Relaxed structures from a DFT study of interstitial C near the interface of SiO2 on 4H-SiC(11-20)

They can include metastable forms and reference structures, such as a clean host or a free molecule. Learned potentials proposed many of the starting structures, and made any amorphous part.

A periodic cell (C81H4O57Si106), relaxed in r2SCAN:
248
Lattice="10.6618 0 0 0 10.0772 0 0.455 0.5969 26.1351" pbc="T T T"
C 8.069 2.119 0.522
Si 2.752 0.156 0.593
C 2.792 2.079 0.576
C 6.384 9.523 0.622
Si 8.084 0.218 0.713
Si 4.537 5.195 0.715
C 4.527 7.083 0.658
C 9.992 7.21 0.669
Si 6.314 7.626 0.662
C 1.02 9.503 0.683
Si 0.988 2.63 0.751
Si 6.296 2.726 0.766
C 0.9 4.525 0.761
C 6.3 4.598 0.809
Si 9.887 5.345 0.764
Si 1.118 7.666 0.825
Si 8.992 2.729 2.129
Si 0.089 0.164 2.187
Si 5.409 0.15 2.158
C 0.091 2.051 2.245
Si 3.665 2.67 2.178
C 3.651 4.556 2.232
C 7.24 7.107 2.213
Si 3.676 7.716 2.236
Si 9.015 7.768 2.195
C 3.628 9.62 2.176
C 8.981 9.655 2.217
C 5.429 2.039 2.254
C 8.998 4.62 2.255
Si 1.876 5.167 2.27
Si 7.219 5.224 2.299
C 1.932 7.041 2.331
Si 2.77 0.169 3.736
Si 8.1 0.193 3.749
C 2.768 2.061 3.734
C 8.108 2.088 3.713
C 0.997 9.61 3.737
C 6.325 9.617 3.718
Si 0.986 2.679 3.781
Si 6.325 2.683 3.777
C 0.991 4.563 3.805
C 6.322 4.574 3.805
Si 4.549 5.202 3.773
Si 9.884 5.215 3.791
C 4.577 7.102 3.762
C 9.887 7.116 3.755
Si 1.006 7.72 3.798
Si 6.349 7.733 3.755
Si 0.111 0.169 5.293
Si 5.441 0.168 5.281
C 0.108 2.06 5.317
C 5.443 2.062 5.312
Si 3.663 2.685 5.287
Si 8.996 2.695 5.285
C 3.666 4.575 5.312
C 8.998 4.583 5.321
Si 1.891 5.204 5.327
Si 7.221 5.21 5.327
C 1.897 7.101 5.329
C 7.229 7.106 5.3
Si 3.675 7.726 5.3
Si 9.001 7.735 5.298
C 3.664 9.615 5.283
C 8.991 9.626 5.29
Si 2.782 0.169 6.833
Si 8.112 0.174 6.836
C 2.781 2.064 6.833
C 8.112 2.069 6.834
Si 4.562 5.208 6.85
C 4.566 7.103 6.836
C 9.896 7.109 6.839
Si 6.342 7.73 6.838
C 1.004 9.618 6.839
C 6.335 9.618 6.828
Si 1.002 2.688 6.857
Si 6.334 2.688 6.852
C 1.007 4.577 6.865
C 6.337 4.578 6.862
Si 9.894 5.212 6.853
Si 1.012 7.729 6.858
C 5.45 2.066 8.395
C 10.779 2.068 8.405
Si 3.671 2.687 8.376
Si 9.003 2.693 8.382
C 3.68 4.577 8.39
C 9.011 4.581 8.389
Si 1.904 5.209 8.4
Si 7.235 5.211 8.393
C 1.907 7.106 8.393
C 7.238 7.107 8.377
Si 3.684 7.727 8.376
Si 9.014 7.732 8.381
C 3.673 9.616 8.376
C 9.003 9.621 8.377
Si 5.45 10.248 8.378
Si 10.781 10.251 8.387
C 2.783 2.061 9.91
C 8.116 2.069 9.925
Si 6.339 2.69 9.94
C 1.025 4.581 9.945
C 6.355 4.579 9.935
Si 4.578 5.207 9.929
Si 9.911 5.212 9.921
C 4.584 7.101 9.905
C 9.916 7.108 9.917
Si 1.027 7.733 9.933
Si 6.36 7.731 9.917
C 1.008 9.625 9.932
C 6.34 9.621 9.921
Si 2.787 10.245 9.922
Si 8.119 10.25 9.919
Si 1.009 2.692 9.953
Si 3.667 2.683 11.444
C 7.278 7.109 11.448
Si 3.705 7.716 11.441
C 5.444 2.07 11.487
C 10.774 2.084 11.52
Si 9.003 2.695 11.465
C 3.697 4.566 11.47
C 9.035 4.584 11.458
Si 1.93 5.214 11.483
Si 7.256 5.211 11.467
C 1.929 7.108 11.467
Si 9.051 7.739 11.461
C 3.677 9.607 11.463
C 9.007 9.626 11.457
Si 5.443 10.255 11.464
Si 10.784 10.261 11.481
C 2.74 2.039 12.93
C 4.652 7.042 12.92
C 8.087 2.052 12.997
Si 6.334 2.692 13.044
C 6.383 4.576 13.025
Si 4.602 5.164 13.016
Si 9.957 5.236 12.974
C 9.961 7.118 13.006
Si 1.082 7.748 13.026
Si 6.388 7.744 12.968
C 1.004 9.624 13.02
C 6.308 9.634 12.999
Si 2.772 10.235 13.005
Si 8.088 10.231 12.994
Si 1.022 2.729 13.075
C 1.088 4.627 13.06
Si 8.976 2.736 14.445
Si 3.877 7.684 14.434
Si 3.574 2.599 14.455
C 9.047 4.615 14.481
Si 7.302 5.309 14.498
C 7.275 7.169 14.515
Si 9.034 7.707 14.533
C 3.732 9.526 14.502
C 8.996 9.562 14.474
Si 10.704 10.222 14.524
C 5.363 2.043 14.576
C 10.72 2.04 14.6
C 3.736 4.503 14.609
Si 2.001 5.331 14.617
C 2.087 7.213 14.56
Si 5.46 10.225 14.599
H 8.502 9.938 15.378
H 2.875 2.086 15.649
O 0.969 5.051 15.843
O 4.795 7.277 15.772
O 3.07 9.487 15.83
O 5.485 2.697 15.889
O 6.464 5.009 15.865
Si 10.023 5.313 15.924
O 9.719 6.926 15.856
O 0.567 9.474 15.879
O 6.222 9.478 15.857
O 8.436 2.346 15.961
O 0.324 2.43 16.013
Si 5.017 4.291 15.999
Si 6.339 7.833 16.013
Si 1.792 8.418 15.991
Si 9.661 2.805 16.953
O 9.594 4.427 17.227
O 1.669 7.646 17.396
O 4.444 4.635 17.454
O 7.05 7.527 17.46
O 9.619 2.058 18.349
Si 4.687 4.291 19.005
Si 1.829 7.79 18.995
Si 7.296 8.096 18.986
O 3.408 8.081 19.198
O 8.75 8.817 19.151
O 5.995 9.037 19.209
O 4.011 2.878 19.307
O 6.257 4.25 19.368
O 0.746 8.879 19.519
O 3.913 10.473 19.609
O 1.565 6.426 19.84
Si 9.388 2.129 19.943
O 3.981 5.403 19.917
Si 4.524 9.029 19.868
Si 3.375 1.743 20.229
O 1.769 1.885 20.221
O 7.302 7.034 20.204
Si 9.966 9.217 20.18
O 7.857 2.431 20.316
O 9.817 0.701 20.51
O 10.302 3.259 20.653
Si 6.957 3.697 20.726
Si 2.648 5.664 20.784
Si 1.102 2.943 21.252
O 1.996 4.288 21.302
O 7.823 4.859 21.424
O 4.659 8.636 21.427
Si 7.322 6.369 21.683
O 9.921 8.556 21.662
O 3.736 1.805 21.799
O 5.826 3.282 21.783
O 3.154 6.551 22.05
O 5.811 6.412 22.275
Si 4.514 7.367 22.415
Si 5.005 2.234 22.677
O 11.014 6.049 22.66
O 1.026 2.302 22.75
O 8.294 7.022 22.811
O 5.876 0.932 22.995
Si 9.087 8.433 23.056
O 7.937 9.567 23.175
C 0.656 6.425 23.677
Si 7.152 0.671 23.947
O 8.036 2.031 23.931
O 4.444 7.915 23.924
O 4.522 2.919 24.044
O 10.017 3.726 24.04
Si 0.839 3.095 24.143
O 2.194 4.007 24.329
O 7.558 4.555 24.426
Si 8.614 3.299 24.751
Si 3.609 3.671 25.121
Si 10.196 8.947 25.256
Si 3.956 8.359 25.38
O 0.909 9.906 25.433
O 6.429 10.487 25.4
O 4.278 5.104 25.529
Si 7.727 5.785 25.499
O 7.426 7.415 25.464
O 3.848 9.997 25.466
O 9.108 10.145 25.515
O 0.746 2.423 25.619
H 5.981 2.887 25.738
O 9.337 5.616 25.668
O 2.474 7.738 25.683
H 1.88 5.524 26.028

A periodic cell (C81H4O57Si106, charge +1, net moment 1 μB), relaxed in r2SCAN:
248
Lattice="10.6618 0 0 0 10.0772 0 0.455 0.5969 26.1351" pbc="T T T"
C 8.121 2.121 0.517
Si 2.842 0.166 0.625
C 2.845 2.085 0.583
C 4.57 7.084 0.65
C 6.437 9.528 0.616
Si 8.133 0.222 0.71
Si 4.586 5.193 0.718
Si 6.362 7.633 0.663
Si 1.04 2.641 0.775
Si 6.345 2.732 0.769
C 0.954 4.538 0.784
C 6.354 4.605 0.819
Si 9.943 5.349 0.803
C 10.086 7.225 0.789
C 1.13 9.527 0.793
Si 1.22 7.678 0.921
Si 9.038 2.734 2.143
Si 0.15 0.184 2.247
Si 5.469 0.159 2.17
Si 3.714 2.676 2.187
C 3.703 4.559 2.24
C 7.285 7.115 2.223
C 3.701 9.623 2.198
C 9.035 9.668 2.223
C 5.48 2.046 2.257
C 0.137 2.064 2.267
C 9.041 4.625 2.273
Si 1.932 5.165 2.298
Si 7.263 5.23 2.315
Si 3.747 7.72 2.255
Si 9.055 7.781 2.264
C 2.011 7.036 2.393
C 2.809 2.066 3.739
C 8.148 2.095 3.721
C 6.376 9.623 3.727
Si 2.819 0.174 3.753
Si 8.144 0.204 3.763
Si 1.028 2.687 3.802
Si 6.366 2.689 3.786
C 1.032 4.568 3.823
C 6.364 4.579 3.816
Si 4.593 5.205 3.787
Si 9.925 5.217 3.816
C 4.63 7.105 3.779
C 9.932 7.12 3.796
Si 1.054 7.726 3.84
Si 6.394 7.739 3.773
C 1.045 9.615 3.776
Si 0.147 0.175 5.319
Si 5.478 0.174 5.29
C 0.14 2.065 5.329
C 5.476 2.066 5.316
Si 3.697 2.689 5.296
Si 9.029 2.699 5.297
C 3.7 4.579 5.319
C 9.03 4.586 5.336
Si 1.926 5.208 5.347
Si 7.255 5.214 5.342
C 7.266 7.11 5.314
Si 3.713 7.73 5.314
Si 9.035 7.741 5.329
C 3.703 9.618 5.295
C 9.027 9.632 5.302
C 1.936 7.104 5.358
Si 2.809 0.173 6.84
Si 8.137 0.179 6.845
C 2.805 2.067 6.834
C 8.135 2.072 6.839
C 4.595 7.106 6.846
Si 6.369 7.733 6.849
C 6.362 9.621 6.834
Si 1.027 2.692 6.868
Si 6.359 2.692 6.858
C 1.032 4.58 6.876
C 6.362 4.581 6.869
Si 4.589 5.211 6.859
Si 9.92 5.215 6.869
C 9.924 7.112 6.861
Si 1.039 7.733 6.878
C 1.031 9.621 6.857
C 5.465 2.068 8.395
C 10.794 2.07 8.408
Si 3.687 2.69 8.377
Si 9.02 2.696 8.389
C 3.696 4.579 8.393
C 9.027 4.583 8.398
Si 1.922 5.212 8.41
Si 7.253 5.214 8.401
C 1.926 7.108 8.406
C 7.257 7.108 8.384
Si 3.702 7.73 8.38
Si 9.031 7.735 8.395
C 3.692 9.618 8.38
C 9.021 9.624 8.384
Si 5.467 10.251 8.38
Si 10.797 10.254 8.396
C 2.79 2.062 9.905
C 8.123 2.07 9.928
Si 6.348 2.692 9.939
C 1.032 4.581 9.948
C 6.363 4.58 9.939
Si 4.587 5.209 9.929
Si 9.92 5.214 9.93
C 4.595 7.102 9.903
C 9.925 7.109 9.928
Si 1.035 7.735 9.937
Si 6.369 7.732 9.917
C 1.016 9.626 9.937
C 6.35 9.621 9.922
Si 2.794 10.247 9.919
Si 8.126 10.252 9.922
Si 1.016 2.695 9.953
Si 3.668 2.685 11.434
C 7.28 7.107 11.446
Si 3.703 7.717 11.429
C 5.444 2.069 11.484
C 10.773 2.085 11.516
Si 9.002 2.697 11.467
C 3.696 4.566 11.465
C 9.034 4.583 11.463
Si 1.929 5.215 11.483
Si 7.258 5.211 11.469
C 1.929 7.109 11.465
Si 9.05 7.739 11.466
C 3.678 9.607 11.459
C 9.007 9.627 11.46
Si 5.443 10.254 11.458
Si 10.782 10.263 11.479
C 2.734 2.039 12.916
C 4.647 7.04 12.9
C 8.08 2.05 13.006
Si 6.327 2.693 13.033
C 6.374 4.571 13.027
Si 4.595 5.163 13.006
Si 9.946 5.236 12.98
C 9.949 7.119 13.012
Si 1.067 7.749 13.013
Si 6.382 7.739 12.954
C 0.995 9.625 13.016
C 6.305 9.631 12.992
Si 2.762 10.237 12.991
Si 8.084 10.23 12.994
Si 1.014 2.732 13.066
C 1.077 4.627 13.056
Si 3.553 2.603 14.44
Si 3.848 7.681 14.393
Si 8.971 2.736 14.455
C 9.032 4.615 14.491
Si 7.28 5.299 14.508
C 2.068 7.214 14.53
C 7.254 7.158 14.503
Si 9.014 7.706 14.538
C 3.713 9.53 14.487
C 8.982 9.562 14.477
Si 10.694 10.223 14.519
C 5.351 2.038 14.585
C 10.719 2.042 14.592
C 3.718 4.502 14.591
Si 1.984 5.332 14.604
Si 5.454 10.216 14.585
H 8.492 9.942 15.382
H 2.866 2.086 15.639
O 4.736 7.252 15.729
O 0.956 5.067 15.835
O 3.055 9.483 15.807
O 6.189 9.454 15.843
O 5.475 2.694 15.875
O 6.42 5.003 15.871
Si 10.01 5.321 15.928
O 9.69 6.931 15.867
O 0.557 9.475 15.875
O 8.453 2.341 15.979
O 0.342 2.439 15.996
Si 4.967 4.294 15.995
Si 6.272 7.805 15.96
Si 1.776 8.411 15.958
Si 9.691 2.811 16.951
O 9.601 4.429 17.233
O 1.644 7.591 17.332
O 4.303 4.596 17.422
O 6.878 7.445 17.419
O 9.711 2.067 18.352
Si 1.671 7.768 18.931
Si 7.074 8.128 18.877
O 8.514 8.89 18.894
Si 4.479 4.252 18.984
O 5.769 9.066 19.103
O 3.245 7.989 19.243
O 3.992 2.756 19.27
O 0.56 8.903 19.3
O 6.044 4.338 19.356
O 3.586 10.391 19.636
O 1.303 6.457 19.817
Si 4.335 9.007 19.848
Si 9.28 2.1 19.904
O 3.626 5.253 19.895
Si 9.753 9.203 19.902
O 7.721 2.447 20.078
O 7.098 7.094 20.113
Si 3.251 1.732 20.246
O 1.67 2.035 20.256
O 9.62 0.63 20.445
Si 6.83 3.675 20.606
O 10.096 3.167 20.791
Si 2.364 5.7 20.793
Si 0.935 2.982 21.339
O 7.685 4.859 21.286
O 9.578 8.337 21.26
O 4.578 8.636 21.405
O 1.636 4.428 21.454
Si 7.031 6.307 21.517
O 5.794 3.207 21.729
O 3.69 1.765 21.801
O 2.92 6.649 21.99
O 5.517 6.273 22.087
Si 4.333 7.351 22.36
Si 4.979 2.191 22.656
O 7.894 7.02 22.695
Si 8.809 8.324 22.658
O 1.002 2.282 22.811
O 5.89 0.908 22.981
O 8.027 9.621 23.139
O 0.463 7.202 23.583
Si 7.178 0.693 23.925
O 8.077 2.042 23.927
O 4.387 7.867 23.892
C 10.3 8.014 23.865
O 4.545 2.894 24.032
O 10.056 3.792 24.057
Si 0.872 3.141 24.174
O 2.241 4.022 24.342
O 7.617 4.582 24.437
Si 8.658 3.316 24.745
Si 3.657 3.668 25.121
Si 3.978 8.35 25.371
O 6.488 10.474 25.382
O 4.339 5.096 25.529
Si 7.784 5.803 25.519
O 7.485 7.434 25.462
Si 10.354 9.017 25.526
O 3.888 9.991 25.475
O 9.154 10.089 25.509
O 0.767 2.466 25.647
O 0.989 10.011 25.569
H 6.033 2.895 25.735
O 9.402 5.691 25.686
O 2.483 7.761 25.715
H 1.931 5.533 26.046

A periodic cell (C81H4O57Si106, charge +1, net moment 1 μB), relaxed in r2SCAN:
248
Lattice="10.6618 0 0 0 10.0772 0 0.455 0.5969 26.1351" pbc="T T T"
C 8.086 2.101 0.527
Si 2.81 0.148 0.629
C 2.842 2.068 0.591
C 6.399 9.521 0.621
Si 8.099 0.207 0.727
Si 4.562 5.197 0.715
C 4.539 7.08 0.656
C 10.022 7.222 0.69
Si 6.317 7.642 0.68
Si 1.048 2.607 0.785
Si 6.321 2.721 0.769
C 1.009 4.509 0.801
C 6.354 4.605 0.781
C 1.081 9.508 0.76
Si 10.041 5.341 0.855
Si 1.178 7.663 0.867
Si 9.024 2.708 2.132
Si 0.123 0.167 2.231
Si 5.443 0.152 2.174
Si 3.703 2.664 2.194
C 3.713 4.55 2.244
C 9.024 4.612 2.215
C 7.262 7.11 2.213
Si 9.03 7.774 2.226
C 3.674 9.616 2.199
C 9.009 9.656 2.224
C 5.465 2.042 2.256
C 0.122 2.052 2.265
Si 1.95 5.161 2.316
Si 7.248 5.235 2.291
Si 3.714 7.716 2.254
C 1.975 7.031 2.359
C 2.796 2.06 3.74
C 8.139 2.088 3.711
C 6.357 9.619 3.725
Si 2.8 0.167 3.755
Si 8.127 0.193 3.766
Si 1.016 2.676 3.804
Si 6.357 2.683 3.785
C 1.023 4.56 3.815
C 6.364 4.574 3.795
Si 4.592 5.202 3.791
Si 9.92 5.216 3.8
C 4.609 7.1 3.772
C 9.912 7.113 3.761
Si 1.036 7.721 3.822
Si 6.375 7.736 3.772
C 1.026 9.608 3.762
Si 0.135 0.168 5.316
Si 5.464 0.169 5.293
C 0.132 2.058 5.326
C 5.468 2.063 5.311
Si 3.689 2.684 5.299
Si 9.022 2.691 5.294
C 3.694 4.575 5.314
C 9.023 4.58 5.311
Si 1.918 5.204 5.348
Si 7.248 5.211 5.333
C 1.921 7.099 5.341
C 7.254 7.106 5.304
Si 3.699 7.726 5.314
Si 9.023 7.735 5.315
C 3.689 9.614 5.292
C 9.015 9.625 5.296
Si 2.8 0.169 6.844
Si 8.129 0.173 6.846
C 2.799 2.063 6.833
C 8.13 2.068 6.832
C 4.586 7.102 6.84
C 9.915 7.107 6.844
Si 6.36 7.73 6.848
C 1.022 9.617 6.85
C 6.353 9.618 6.831
Si 1.022 2.686 6.871
Si 6.353 2.688 6.859
C 1.027 4.575 6.87
C 6.358 4.578 6.858
Si 4.583 5.208 6.86
Si 9.915 5.211 6.86
Si 1.03 7.729 6.872
C 5.463 2.066 8.392
C 10.791 2.067 8.406
Si 3.685 2.687 8.383
Si 9.017 2.692 8.389
C 3.693 4.576 8.39
C 9.024 4.58 8.385
Si 1.918 5.209 8.411
Si 7.249 5.211 8.399
C 1.92 7.104 8.398
C 7.251 7.105 8.378
Si 3.696 7.727 8.382
Si 9.025 7.732 8.39
C 3.686 9.615 8.378
C 9.016 9.62 8.38
Si 5.462 10.248 8.384
Si 10.793 10.25 8.398
C 2.79 2.06 9.906
C 8.123 2.068 9.924
Si 6.347 2.689 9.944
C 1.031 4.579 9.944
C 6.362 4.578 9.933
Si 4.586 5.206 9.933
Si 9.919 5.211 9.926
C 4.592 7.1 9.902
C 9.922 7.107 9.919
Si 1.032 7.732 9.938
Si 6.366 7.73 9.92
C 1.014 9.623 9.934
C 6.347 9.62 9.92
Si 2.793 10.245 9.925
Si 8.124 10.25 9.925
Si 1.016 2.691 9.958
Si 3.671 2.682 11.444
C 7.279 7.107 11.445
Si 3.704 7.716 11.436
C 5.447 2.069 11.485
C 10.775 2.083 11.515
Si 9.005 2.694 11.469
C 3.698 4.565 11.465
C 9.036 4.582 11.457
Si 1.931 5.213 11.485
Si 7.258 5.21 11.47
C 1.929 7.107 11.463
Si 9.05 7.738 11.465
C 3.679 9.606 11.46
C 9.008 9.625 11.458
Si 5.444 10.254 11.464
Si 10.783 10.261 11.483
C 2.738 2.038 12.921
C 4.648 7.039 12.905
C 8.086 2.051 13
Si 6.332 2.691 13.048
C 6.379 4.574 13.024
Si 4.598 5.162 13.013
Si 9.95 5.234 12.977
C 9.952 7.117 13.007
Si 1.071 7.747 13.019
Si 6.383 7.742 12.961
C 0.998 9.623 13.017
C 6.305 9.633 12.995
Si 2.765 10.236 13
Si 8.084 10.231 12.996
Si 1.02 2.728 13.07
C 1.081 4.625 13.055
Si 3.568 2.596 14.45
Si 3.854 7.683 14.404
Si 8.976 2.734 14.451
C 9.037 4.614 14.485
Si 7.287 5.303 14.504
C 2.072 7.209 14.537
C 7.26 7.163 14.507
Si 9.019 7.707 14.536
C 3.72 9.524 14.491
C 8.988 9.562 14.475
Si 10.697 10.221 14.524
C 5.357 2.042 14.577
C 10.721 2.04 14.594
C 3.724 4.501 14.597
Si 1.991 5.329 14.608
Si 5.448 10.224 14.593
H 8.494 9.939 15.379
H 2.866 2.081 15.641
O 4.752 7.257 15.739
O 0.96 5.06 15.836
O 3.059 9.476 15.819
O 6.197 9.462 15.847
O 5.466 2.699 15.891
O 6.436 5.009 15.868
Si 10.015 5.32 15.924
O 9.7 6.93 15.861
O 0.559 9.468 15.876
O 8.452 2.343 15.975
O 0.341 2.437 16
Si 4.986 4.292 15.998
Si 6.287 7.814 15.978
Si 1.781 8.406 15.969
Si 9.688 2.812 16.949
O 9.599 4.431 17.229
O 4.355 4.635 17.435
O 6.914 7.472 17.441
O 1.654 7.598 17.354
O 9.7 2.075 18.353
Si 7.143 8.138 18.91
O 8.584 8.897 18.934
Si 4.539 4.269 18.986
Si 1.716 7.784 18.952
O 5.832 9.071 19.142
O 4.048 2.767 19.238
O 3.299 8.007 19.233
O 0.617 8.919 19.344
O 6.095 4.36 19.397
O 3.646 10.407 19.664
Si 9.307 2.117 19.913
O 3.686 5.252 19.919
O 1.372 6.476 19.857
Si 4.387 9.014 19.859
Si 9.812 9.218 19.96
O 7.754 2.466 20.127
Si 3.284 1.762 20.213
O 1.7 2.063 20.207
O 7.192 7.12 20.166
O 9.672 0.661 20.465
Si 6.878 3.706 20.651
O 10.138 3.197 20.778
Si 2.428 5.698 20.817
Si 0.976 2.988 21.315
O 7.75 4.875 21.337
O 9.656 8.39 21.334
O 4.608 8.632 21.415
O 1.685 4.427 21.471
Si 7.18 6.358 21.587
O 3.677 1.865 21.778
O 5.853 3.222 21.784
O 3.018 6.604 22.033
O 5.666 6.34 22.181
Si 4.414 7.353 22.379
Si 4.967 2.217 22.653
O 1.024 2.259 22.783
O 8.107 7.004 22.764
Si 8.949 8.392 22.769
O 5.775 0.875 22.996
O 7.893 9.559 23.107
Si 7.076 0.614 23.906
O 7.951 1.983 23.918
O 4.427 7.879 23.911
O 10.137 8.474 23.878
O 4.536 2.918 24.036
O 10.006 3.598 24.101
Si 0.869 3.047 24.178
O 10.282 6.049 24.266
O 2.2 3.99 24.364
O 7.659 4.533 24.445
Si 8.597 3.176 24.763
Si 3.632 3.658 25.124
C 9.661 5.913 25.257
Si 7.675 5.832 25.425
O 7.417 7.452 25.45
Si 3.958 8.346 25.365
Si 10.309 9.054 25.358
O 6.426 10.437 25.394
O 4.312 5.091 25.535
O 0.989 9.978 25.524
O 3.852 9.982 25.479
O 9.143 10.155 25.527
O 0.784 2.412 25.671
H 6.02 2.891 25.726
O 2.466 7.732 25.684
H 1.97 5.512 26.059

A periodic cell (C81H4O57Si106, charge +2), relaxed in r2SCAN:
248
Lattice="10.6618 0 0 0 10.0772 0 0.455 0.5969 26.1351" pbc="T T T"
C 8.085 2.101 0.528
Si 2.813 0.147 0.627
C 2.843 2.067 0.59
C 6.4 9.521 0.62
Si 8.099 0.208 0.726
Si 4.557 5.197 0.713
C 4.542 7.079 0.653
C 10.023 7.224 0.689
Si 6.321 7.643 0.682
Si 1.048 2.603 0.781
Si 6.319 2.716 0.769
C 1.004 4.508 0.794
C 6.351 4.601 0.785
C 1.08 9.508 0.759
Si 10.045 5.353 0.869
Si 1.183 7.663 0.863
Si 9.024 2.706 2.13
Si 0.123 0.167 2.229
Si 5.443 0.151 2.173
Si 3.701 2.662 2.192
C 3.709 4.548 2.243
C 9.022 4.613 2.212
C 7.261 7.11 2.216
Si 9.027 7.777 2.227
C 3.674 9.615 2.199
C 9.008 9.656 2.225
C 5.463 2.041 2.257
C 0.121 2.052 2.264
Si 1.949 5.163 2.317
Si 7.244 5.236 2.293
Si 3.716 7.717 2.252
C 1.975 7.031 2.358
C 2.794 2.06 3.74
C 8.137 2.089 3.711
C 6.355 9.619 3.726
Si 2.799 0.167 3.754
Si 8.125 0.194 3.765
Si 1.014 2.675 3.802
Si 6.355 2.682 3.784
C 1.02 4.56 3.815
C 6.361 4.574 3.796
Si 4.589 5.203 3.79
Si 9.919 5.218 3.802
C 4.608 7.1 3.773
C 9.911 7.114 3.762
Si 1.035 7.723 3.821
Si 6.372 7.738 3.773
C 1.024 9.608 3.762
Si 0.133 0.168 5.314
Si 5.462 0.17 5.292
C 0.129 2.059 5.326
C 5.466 2.063 5.311
Si 3.686 2.684 5.297
Si 9.02 2.69 5.292
C 3.691 4.575 5.314
C 9.019 4.58 5.311
Si 1.917 5.206 5.346
Si 7.245 5.212 5.332
C 1.919 7.1 5.341
C 7.252 7.106 5.306
Si 3.697 7.728 5.313
Si 9.02 7.737 5.314
C 3.687 9.615 5.293
C 9.013 9.626 5.297
Si 2.798 0.17 6.842
Si 8.127 0.175 6.844
C 2.796 2.064 6.834
C 8.127 2.069 6.833
C 4.584 7.103 6.842
C 9.913 7.108 6.845
Si 6.357 7.731 6.847
C 6.351 9.619 6.832
Si 1.019 2.687 6.867
Si 6.35 2.689 6.856
C 1.023 4.576 6.87
C 6.355 4.578 6.859
Si 4.581 5.21 6.858
Si 9.914 5.214 6.858
Si 1.028 7.731 6.871
C 1.02 9.618 6.85
C 5.459 2.066 8.393
C 10.788 2.068 8.406
Si 3.681 2.688 8.378
Si 9.014 2.693 8.385
C 3.69 4.577 8.391
C 9.02 4.581 8.386
Si 1.916 5.212 8.408
Si 7.246 5.213 8.395
C 1.918 7.106 8.399
C 7.249 7.107 8.38
Si 3.693 7.729 8.381
Si 9.023 7.733 8.389
C 3.685 9.616 8.38
C 9.014 9.621 8.381
Si 5.46 10.248 8.382
Si 10.79 10.252 8.395
C 2.786 2.062 9.906
C 8.119 2.069 9.926
Si 6.345 2.692 9.936
C 1.028 4.581 9.945
C 6.359 4.579 9.935
Si 4.584 5.21 9.929
Si 9.917 5.215 9.923
C 4.59 7.101 9.904
C 9.921 7.108 9.92
Si 1.031 7.734 9.936
Si 6.365 7.731 9.919
C 1.012 9.626 9.935
C 6.346 9.62 9.922
Si 2.79 10.246 9.922
Si 8.123 10.25 9.923
Si 1.011 2.695 9.952
Si 3.665 2.687 11.434
C 7.279 7.107 11.447
Si 3.702 7.718 11.435
C 5.442 2.068 11.484
C 10.772 2.085 11.518
Si 9 2.698 11.465
C 3.695 4.567 11.466
C 9.034 4.583 11.459
Si 1.928 5.217 11.482
Si 7.258 5.212 11.465
C 1.928 7.109 11.464
Si 9.051 7.739 11.464
C 3.678 9.607 11.463
C 9.007 9.627 11.459
Si 5.443 10.252 11.462
Si 10.782 10.263 11.482
C 2.738 2.04 12.921
C 4.649 7.044 12.908
C 8.079 2.049 13.009
Si 6.328 2.696 13.024
C 6.376 4.571 13.026
Si 4.598 5.166 13.009
Si 9.95 5.238 12.978
C 9.952 7.121 13.01
Si 6.388 7.738 12.963
Si 1.072 7.751 13.018
C 0.999 9.627 13.018
C 6.308 9.631 12.996
Si 2.765 10.238 12.996
Si 8.089 10.229 12.997
Si 1.013 2.735 13.067
C 1.082 4.629 13.056
Si 3.549 2.611 14.445
Si 3.864 7.678 14.414
Si 8.973 2.739 14.457
C 9.04 4.617 14.487
Si 7.293 5.301 14.506
C 2.078 7.221 14.54
C 7.261 7.16 14.513
Si 9.023 7.707 14.541
C 3.716 9.537 14.502
C 8.988 9.564 14.479
Si 10.7 10.223 14.526
C 5.355 2.034 14.603
C 10.722 2.043 14.595
C 3.725 4.504 14.598
Si 1.99 5.336 14.608
Si 5.473 10.209 14.596
H 8.5 9.943 15.386
H 2.872 2.087 15.647
O 4.756 7.255 15.748
O 0.964 5.069 15.837
O 3.064 9.49 15.812
O 5.49 2.694 15.868
O 6.439 4.993 15.868
Si 10.017 5.323 15.931
O 9.705 6.933 15.864
O 0.565 9.478 15.879
O 6.204 9.455 15.855
O 8.455 2.344 15.978
O 0.342 2.444 15.992
Si 4.98 4.304 16.002
Si 6.295 7.806 15.993
Si 1.782 8.414 15.98
Si 9.691 2.813 16.957
O 9.603 4.432 17.231
O 4.348 4.61 17.436
O 6.921 7.461 17.448
O 1.664 7.602 17.356
O 9.712 2.07 18.353
Si 7.145 8.137 18.92
O 8.586 8.894 18.932
Si 4.537 4.254 18.997
Si 1.72 7.782 18.962
O 5.831 9.069 19.134
O 4.064 2.746 19.237
O 3.305 7.996 19.233
O 0.619 8.917 19.342
O 6.094 4.363 19.393
O 3.634 10.394 19.671
Si 9.308 2.114 19.914
O 3.672 5.231 19.919
O 1.37 6.473 19.858
Si 4.389 9.008 19.861
Si 9.814 9.215 19.961
O 7.754 2.467 20.11
Si 3.283 1.754 20.217
O 1.704 2.073 20.204
O 7.191 7.121 20.174
O 9.672 0.657 20.465
Si 6.881 3.704 20.646
O 10.136 3.195 20.778
Si 2.422 5.693 20.823
Si 0.974 2.989 21.317
O 7.753 4.87 21.335
O 9.656 8.386 21.333
O 4.62 8.624 21.415
O 1.675 4.43 21.484
Si 7.183 6.352 21.593
O 3.674 1.863 21.781
O 5.854 3.216 21.775
O 3.022 6.602 22.031
O 5.669 6.33 22.187
Si 4.419 7.347 22.378
Si 4.968 2.216 22.65
O 1.018 2.255 22.783
O 8.111 7 22.769
Si 8.949 8.391 22.767
O 5.775 0.874 22.996
O 7.894 9.557 23.109
Si 7.076 0.613 23.903
O 7.953 1.982 23.919
O 4.433 7.875 23.91
O 10.138 8.475 23.877
O 4.542 2.921 24.034
O 10.009 3.606 24.11
Si 0.87 3.043 24.176
O 10.291 6.058 24.247
O 2.199 3.987 24.365
O 7.664 4.534 24.441
Si 8.601 3.172 24.764
Si 3.634 3.657 25.119
C 9.679 5.919 25.231
Si 7.66 5.823 25.427
Si 3.961 8.346 25.36
Si 10.313 9.062 25.352
O 6.427 10.437 25.395
O 4.311 5.091 25.535
O 7.432 7.445 25.456
O 0.996 9.978 25.522
O 3.854 9.981 25.479
O 9.147 10.16 25.528
O 0.784 2.406 25.67
H 6.022 2.892 25.721
O 2.47 7.729 25.684
H 1.966 5.515 26.054
